Compound & Symmetry & Functional & Arithmetic mean of the Voigt and Reuss shear moduli [GPa] & Young's modulus (Voigt–Reuss–Hill average) [GPa] & Elastic modulus C$_{11}$ [GPa] & Elastic modulus C$_{12}$ [GPa] & Elastic modulus C$_{13}$ [GPa] & Elastic modulus C$_{33}$ [GPa] \\
\hline
AlYN$_{2}$ & P3m1, no. 156 & SevenNet-0 (machine-learned potential) & 30.74 & 84.81 & 162.2 & 79.58 & 98.04 & 188.2 \\